a Si vacancy near the HfSiO₄/Si(001) interface (1.8 Å into the silicon beneath its HfSiO₄-covered top (001) surface (interface 1), position bonded to 4 Si) was studied in HSE06 (remark: one site in one model; a metastable level; a nearby site is lower; a lower state of another sort isn't counted; the defect moves or rebonds away from this site; includes a wider rearrangement of the stack; its rebonding leaves an atom further out short of a bond; not converged with the cell's size; this method missed its lab check), where its transition level above valence band of Si (0/-1) equals 0.90 eV, its transition level below conduction band of Si (0/-1) equals 0.23 eV, its transition level above valence band of amorphous HfSiO4 (0/-1) equals 3.67 eV and its transition level below conduction band of amorphous HfSiO4 (0/-1) equals 2.23 eV.